At the r2SCAN-L level, rhombohedral HfW2C2 (space group R-3m, rhombohedral) shows a density of states within about 0.2 eV of the Fermi level of 0.438 states/eV per atom.
According to SCAN, cubic WSi (space group P213, cubic) has a density of states within about 0.2 eV of the Fermi level of 0.529 states/eV per atom.
According to LDA, tetragonal Y3Si2 (space group P4/mbm, tetragonal) has a density of states within about 0.2 eV of the Fermi level of 0.857 states/eV per atom.
According to HSEsol, LaCoZnGa2 (space group I-4m2) has a density of states within about 0.2 eV of the Fermi level of 0.365 states/eV per atom, a spin polarisation near the Fermi level of -7.46 % and a largest spin moment on one atom of 1.967 μB.
At the r²SCAN level, orthorhombic Ta2Fe2Ir3Rh (space group Fmmm, orthorhombic) shows a density of states within about 0.2 eV of the Fermi level of 0.541 states/eV per atom, a spin polarisation near the Fermi level of -40.33 % and a largest spin moment on one atom of 2.838 μB.
According to PBEsol+D3, orthorhombic Cu2SnTe3 (space group Imm2, orthorhombic) ((001)-plane biaxial strain: +1.6%) has a density of states within about 0.2 eV of the Fermi level of 0.148 states/eV per atom.
At the HSE06 level, orthorhombic WMoSi (space group Pmmn, orthorhombic) shows a density of states within about 0.2 eV of the Fermi level of 0.286 states/eV per atom.
At the LDA level, Au2In3Sn (space group P-4m2) shows a density of states within about 0.2 eV of the Fermi level of 0.296 states/eV per atom.
According to HSE06, orthorhombic TaTiMo2 (space group Cmmm, orthorhombic) has a density of states within about 0.2 eV of the Fermi level of 0.896 states/eV per atom and a mean Fermi velocity of 4.255 10⁵ m/s.
According to rSCAN, cubic trivanadium silicide (space group Pm-3m, cubic) has a density of states within about 0.2 eV of the Fermi level of 1.247 states/eV per atom and a mean Fermi velocity of 1.907 10⁵ m/s.
According to optPBE-vdW, hexagonal La2PdCuGe2 (space group P-6m2, hexagonal) (under 3 GPa pressure) has a density of states within about 0.2 eV of the Fermi level of 0.699 states/eV per atom.
At the r²SCAN level, BaMgAu2 (space group R-3m) shows a density of states within about 0.2 eV of the Fermi level of 0.489 states/eV per atom and a mean Fermi velocity of 6.252 10⁵ m/s.
According to r²SCAN, orthorhombic dihafnium nitride (space group Pnnm, orthorhombic) has a density of states within about 0.2 eV of the Fermi level of 0.389 states/eV per atom, a Drude plasma energy (mean over directions) of 4.028 eV, a resistivity times mean free path, ρλ (mean over directions) of 15.62 10⁻¹⁶ Ω m² and an energy relative to the P-3m1 structure of 8.00 meV/atom.
According to WC, tetragonal InGa2Al (space group P4/mmm, tetragonal) has a density of states within about 0.2 eV of the Fermi level of 0.431 states/eV per atom.
According to r²SCAN, orthorhombic TaWMo2P4 (space group Pmm2, orthorhombic) has a density of states within about 0.2 eV of the Fermi level of 0.423 states/eV per atom.
According to HSE06, Pt3Zn (space group I4/mmm) (on the lattice of Ir3Zn) has a density of states within about 0.2 eV of the Fermi level of 0.754 states/eV per atom and a mean Fermi velocity of 3.776 10⁵ m/s.